According to r2SCAN, Ta2PtPd in No. 65 (+1% biaxial strain parallel to (001)) has a lowest optical phonon at the zone centre (negative if imaginary) of 59.00 cm⁻¹.